Simulation summary

Sr2MgIr4Sb3 (P-4m2), Pb substituting for Sb (5-fold site), 1 in 12; r2SCAN meta-GGA; D(E) averaged from about 0.4 eV below to about 0.4 eV above E_F: 0.472 states/eV per atom
orthorhombic Al3Co3Li3Nb2Ta (Imm2); HSE06 hybrid DFT; calculated band gap: 1.1 eV